Computed values

[rev-vdW-DF2] CH₃CH(CH₃)OH* → CH₃CH(CH₃)O* + H* step on ruthenium(0001) carrying 1.9 preadsorbed 1,3-cyclohexadiene (chd) molecules per nm², 1.59 nm² cell, chd: 1,3-cyclohexadiene (remark: this method missed its lab check on clean surfaces' barriers; the clean surface's cell may differ in width): transition-state energy relative to that on the clean surface, both referenced to the gas phase = -0.08 eV
[r²SCAN+rVV10//rev-vdW-DF2] Mo(PF₃)₆* → Mo(PF₃)₅* + PF₃* on Mo(110) precovered with 3.4 I atoms/nm², 1.75 nm² cell (remark: the same calculation in rev-vdW-DF2 missed its lab check on clean surfaces' barriers; the barrier may be too high, as the path starts above the reactants' lowest state; only an estimate, as no saddle converged; it binds differently on the clean surface; the clean surface's cell may differ in width; the clean surface's value is doubtful): transition-state energy relative to that on the clean surface, both referenced to the gas phase = 0.87 eV
[rev-vdW-DF2] conversion of surface-bound HCOOH to surface-bound HCOO and one H adatom on Rh(211) with acac preadsorbed at an areal density of 1.7 nm⁻², 1.78 nm² cell, acac: acetylacetonate (remark: this method missed its lab check on clean surfaces' barriers; the clean surface's cell may differ in width): transition-state energy relative to that on the clean surface, both referenced to the gas phase = -0.03 eV
[r²SCAN+rVV10//rev-vdW-DF2] the reaction CF3CHO* → CF3CO* + H* on Ir(111) precovered with 2.9 I per nm², 1.03 nm² cell (remark: the same calculation in rev-vdW-DF2 missed its lab check on clean surfaces' barriers; only an estimate, as no saddle converged; the clean surface's value is doubtful): transition-state energy relative to that on the clean surface, both referenced to the gas phase = -0.19 eV